Formula	Case	Theory	Remark	Result
interstitially dissolved phosphorus just under the stepped (10-15) face of ruthenium	most stable subsurface site at depths of 2.15 to 4.3 Å, 1.0 P per nm²	RPBE on rescaled rev-vdW-DF2 geometries	the same calculation in rev-vdW-DF2 missed its lab check on pure metals; metastable, as a structure with a displaced host atom lies over 1 eV lower	energy change on absorbing one phosphorus atom from PH3 gas, leaving 3/2 H2 in the gas phase (negative if energy is released) 3.40 eV; relative energy (on-surface phosphorus taken as zero) 5.87 eV
interstitial F in the subsurface region of the Ru/Si-terminated CsCl-type RuSi(110) surface	energetically most favourable site up to 2.15 Å into the slab, at 1.4 F atoms per square nanometre	r2SCAN+rVV10 on rescaled rev-vdW-DF2 geometries	the same calculation in rev-vdW-DF2 missed its lab check on pure metals; a host atom moved far off its site; metastable, as a structure with a displaced host atom lies lower	fluorine incorporation energy for μ_F = E(HF) − ½ E(H2) (gas-phase references, negative if exothermic) 4.48 eV; relative energy (on-surface fluorine taken as zero) 5.47 eV
interstitial O in the subsurface of Al-terminated Al3Ta(110)	most stable subsurface site at depths of 2.15 to 5 Å, 1.4 O per nm²	rev-vdW-DF2	this method missed its lab check on pure metals	energy of absorption of oxygen with respect to gaseous H2O minus H2 (negative when exothermic) 0.48 eV; relative energy (on-surface oxygen taken as zero) 2.11 eV
F absorbed interstitially just under the (100) surface of W	most stable subsurface site at depths of 2.15 to 4.3 Å, 1.2 F per nm²	BEEF-vdW on rescaled rev-vdW-DF2 geometries	the same calculation in rev-vdW-DF2 missed its lab check on pure metals	fluorine incorporation energy for μ_F = E(HF) − ½ E(H2) (gas-phase references, negative if exothermic) 5.69 eV; relative energy (on-surface fluorine taken as zero) 7.49 eV
interstitial C in the subsurface of Al-terminated NiAl(100)	energetically most favourable site up to 2.15 Å into the slab, at 1.5 C atoms per square nanometre	BEEF-vdW on rescaled rev-vdW-DF2 geometries	the same calculation in rev-vdW-DF2 missed its lab check on pure metals; the clean slab may be magnetic; a host atom moved far off its site; metastable, as a structure with a displaced host atom lies lower	energy change on absorbing C from CH4(g) and releasing 2 H2(g) (negative if energetically favourable) 3.36 eV
interstitial O in the subsurface of Si-terminated PtSi(011)	a, b, c labelled so that b < a < c, 1.3 O atoms per square nanometre, most stable site 2.37 to 4.73 Å beneath the surface	BEEF-vdW on rescaled rev-vdW-DF2 geometries	the same calculation in rev-vdW-DF2 missed its lab check on pure metals	energy of absorption of oxygen with respect to gaseous H2O minus H2 (negative when exothermic) 1.75 eV
subsurface interstitial O under the TiN(100) surface	1.4 O atoms/nm², most stable site 2.15 to 4.3 Å deep	RPBE on rescaled rev-vdW-DF2 geometries	the same calculation in rev-vdW-DF2 missed its lab check on pure metals	energy of absorption of oxygen with respect to gaseous H2O minus H2 (negative when exothermic) 4.36 eV; relative energy (on-surface oxygen taken as zero) 4.81 eV